According to hybrid DFT (HSE06), a neutral Ir-on-Co antisite (next to 4 Fe and 8 Ir) in Co₃FeIr₄ (I4/mmm) (relative to the pure elements, supercell of 32 atoms) (remark: doubtful: it includes the strain energy of another functional's geometry) has a formation energy of 0.09 eV. At the TM level, the neutral vanadium vacancy in perovskite potassium vanadium trifluoride (Pm-3m) (relative to the pure elements, supercell of 40 atoms) (remark: not the ground state; doubtful: it includes the strain energy of another functional's geometry) shows a formation energy of -0.52 eV. At the optB88-vdW level, the neutral Ta vacancy in S₂Se₂SnTa (P-3m1) (relative to the pure elements, supercell of 24 atoms) (remark: doubtful: it includes the strain energy of another functional's geometry) shows a formation energy of 2.91 eV. At the DFT (PBEsol) level, the neutral Ag vacancy (site 1 of 2) in Ag₂Pd (Pnma) (36-atom supercell, Pd-rich conditions) shows a formation energy of 1.18 eV. At the PET-OMat-S (machine-learned potential) level, a neutral H interstitial in LaRh2ZnSi (P4/nmm) (30-atom cell, from the pure elements) shows a formation energy of 0.10 eV. At the vdW-DF3-opt1 level, the neutral Sn vacancy in Ge₅Sn (Pmm2) (24-atom supercell, Sn-rich conditions) (remark: doubtful: it includes the strain energy of another functional's geometry) shows a formation energy of 2.08 eV. At the DFT (r2SCAN) level, the neutral As vacancy in ordered GaP₀.₅As₀.₅ (P-4m2) (relative to the pure elements, supercell of 32 atoms) (remark: doubtful) shows a formation energy of 3.68 eV. At the DFT (r2SCAN) level, the neutral Al vacancy in AlRu₄Ti₅ (P4/mmm) (relative to the pure elements, supercell of 40 atoms) (remark: doubtful) shows a formation energy of 1.81 eV. According to OFR2, a neutral N-on-C antisite (site 1 of 2) in Nb3AlC2N2 (P3m1) (32-atom cell, from the pure elements) (remark: doubtful: it includes the strain energy of another functional's geometry) has a formation energy of -2.00 eV. According to DFT (r2SCAN), a neutral Cd-on-La antisite in CdLaPd (P31m) (relative to the pure elements, supercell of 27 atoms) has a formation energy of 1.59 eV. At the PET-OMAD-S (machine-learned potential) level, a neutral Nb vacancy in Hf4NbC2N3 (I4mm) (50-atom cell, from the pure elements) shows a formation energy of 4.67 eV. According to DFT (PBEsol), the neutral Fe vacancy (site 3 of 3) in Fe₇Ga (I4/mmm) (32-atom supercell, Ga-rich conditions) has a formation energy of 1.64 eV. According to DFT (r2SCAN), the neutral N vacancy in Al₃BN₂P₂ (P-4m2) (relative to the pure elements, supercell of 64 atoms) has a formation energy of 5.46 eV. According to DFT (PBEsol), a neutral I-on-Br antisite in BrI₂Na₃ (Immm) (relative to the pure elements, supercell of 30 atoms) has a formation energy of 0.48 eV. At the SevenNet-0+D3(BJ) (machine-learned potential) level, a neutral O interstitial in AlAs₃Ga₃N (Pmm2) (relative to the pure elements, supercell of 32 atoms) shows a formation energy of -2.34 eV. According to DFT (PBEsol), a neutral B interstitial in Al₃Mg₃RhSi₂ (P31m) (relative to the pure elements, supercell of 54 atoms) has a formation energy of 0.82 eV. According to hybrid DFT (HSE06), the neutral Ba vacancy (next to 3 Ag) in Ag₃AuBa₈ (R-3m) (relative to the pure elements, supercell of 24 atoms) (remark: doubtful: it includes the strain energy of another functional's geometry) has a formation energy of 1.04 eV. At the r2SCAN+D3(BJ)+SOC level, the neutral Cd vacancy (site 2 of 2) in Cd₂Mg₂Te₅Zn (Cm) (relative to the pure elements, supercell of 40 atoms) (remark: doubtful: it includes the strain energy of another functional's geometry) shows a formation energy of 2.76 eV. At the DFT (PBEsol) level, a neutral Mg vacancy in MgPd2Ag (P4/mmm) (32-atom cell, from the pure elements) shows a formation energy of 3.32 eV. According to BEEF-vdW, a neutral Ni-on-Pt antisite (site 3 of 3) in Ge₃NiPt₄Sr₂ (P-4m2) (relative to the pure elements, supercell of 30 atoms) (remark: doubtful: it includes the strain energy of another functional's geometry) has a formation energy of 0.53 eV. At the hybrid DFT (HSE06) level, a neutral Hf vacancy in HfRh2Ga (I4/mmm) (32-atom cell, from the pure elements) (remark: doubtful: it includes the strain energy of another functional's geometry) shows a formation energy of 4.09 eV. At the DFT (r2SCAN) level, a neutral Ga-on-Al antisite (site 3 of 3) in Al₃As₄Ga₃Sb₂ (P3m1) (relative to the pure elements, supercell of 48 atoms) (remark: doubtful: it includes the strain energy of another functional's geometry) shows a formation energy of 0.10 eV. According to DFT (r2SCAN), the neutral Se vacancy (next to 4 Mo) in Chevrel-phase Mo₆NaSe₈ (relative to the pure elements, supercell of 30 atoms) has a formation energy of 2.94 eV. According to hybrid DFT (HSE06), a neutral B interstitial in Cu₄NbPd (F-43m) (relative to the pure elements, supercell of 24 atoms) (remark: doubtful: it includes the strain energy of another functional's geometry) has a formation energy of 1.46 eV.